Computed values

N dangling bond (backed by two Si) with added F near the interface of nitrided SiO2 on Si0.75Ge0.25(110) strained to Si, distance from interface 2 into the Si0.75Ge0.25: 0.2 Å by HISS (remark: one site in one model; shallow levels aren't counted; a lower structure may be missing) -> thermodynamically stable charge state for all Fermi levels in the Si0.75Ge0.25 gap 0.00 e